PBEsol on r²SCAN geometries predicts that one excess Ir atom in hydrogenated a-SiCN at 21 at.% H (mean of per-cell minimum-energy sites) (remark: not checked against measurements; the glass is a bond-switching model; the guest binds to a flaw of the glass in some cells; a charge between them is left out, as it didn't stay on the guest) has a transition level above valence band (+1/-1) of 1.66 eV.

HSE06 gives the point defect Ag_Ge in quartz-type germania (remark: not converged with the cell's size; less sure for a partly filled d or f shell; the host's gap may be too narrow) a transition level above valence band (+3/+2) of 1.29 eV, a transition level below conduction band (+3/+2) of 4.29 eV, a transition level above valence band (+2/+1) of 2.18 eV and a transition level below conduction band (+2/+1) of 3.40 eV.

rev-vdW-DF2 gives Cl on N's site beside Cl on N's site in free-standing monolayer h-BN (remark: such values missed their lab check) a transition level above valence band (+1/0) of -0.73 eV and a transition level relative to the vacuum level (+1/0) of -6.71 eV.

r²SCAN predicts that F on O's site next to Ge on Zr's site in monoclinic ZrO2 (space group P21/c) (in its lowest form at each charge) (remark: not checked against measurements) has a transition level above valence band (+1/-1) of 2.78 eV, a pressure coefficient of the transition level's height above the valence band (+1/-1) of 32 meV/GPa and a pressure coefficient of the transition level's depth below the conduction band (+1/-1) of -31 meV/GPa.

HSE06 predicts that F_O-Ca_Y in cubic yttria (lowest-energy configuration for each charge state) (remark: not checked against measurements) has a transition level above valence band (0/-1) of 5.41 eV, a pressure coefficient of the transition level's height above the valence band (0/-1) of 17 meV/GPa and a pressure coefficient of the transition level's depth below the conduction band (0/-1) of 12 meV/GPa.

HSE06 predicts that V_Ga-C_As in cubic gallium arsenide (net magnetization 0 μB (q = 0), 1 μB (q = -1), metastable geometry for q = -1) (remark: the same atoms are lower as another defect; the pair isn't bound at some charges) has a transition level above valence band (0/-1) of 1.13 eV and a transition level below conduction band (0/-1) of 0.22 eV.

r²SCAN with HSE06 band edges predicts that the point defect Ca_B in zinc blende boron phosphide (space group #216) (remark: this method missed its lab check) has a transition level above valence band (0/-1) of 1.54 eV and a transition level below conduction band (0/-1) of 0.42 eV.

HSE06 predicts that the point defect K_Si in hafnon (hafnium silicate) (remark: a charge may not be stable; the host's gap may be too narrow) has a transition level above valence band (+1/0) of 2.41 eV, a transition level below conduction band (+1/0) of 4.84 eV, a transition level above valence band (0/-1) of 2.50 eV and a transition level below conduction band (0/-1) of 4.74 eV.

HSE06 gives V_O-Ti_Hf in monoclinic hafnia (3-fold Hf-coordinated O site, mean distance 2.08 Å, total magnetic moment 0 μB for q = +2 and 1 μB for q = +1) a transition level above valence band (+2/+1) of 3.09 eV and a transition level below conduction band (+2/+1) of 2.63 eV.

DD-RSH-CAM predicts that the point defect Cl_As in InAl3As4 (space group #215) (ordered alloy) has a transition level above valence band (+2/0) of 1.27 eV and a transition level below conduction band (+2/0) of 0.99 eV.

DD-r²SCAN gives V_N-Zn_Al in wurtzite aluminum nitride (total spin moment of 1 μB in the -1 charge state and 0 μB in the -2 charge state) a transition level above valence band (-1/-2) of 6.10 eV and a transition level below conduction band (-1/-2) of 0.54 eV.

r²SCAN+rVV10 with spin–orbit coupling gives interstitial iron within the layer of free-standing single-layer 1T-PtSe2 (remark: such values missed their lab check) a transition level above valence band (+1/0) of 0.11 eV, a transition level below conduction band (+1/0) of 1.29 eV, a transition level relative to the vacuum level (+1/0) of -5.64 eV, a transition level above valence band (0/-1) of 1.13 eV, a transition level below conduction band (0/-1) of 0.26 eV and a transition level relative to the vacuum level (0/-1) of -4.62 eV.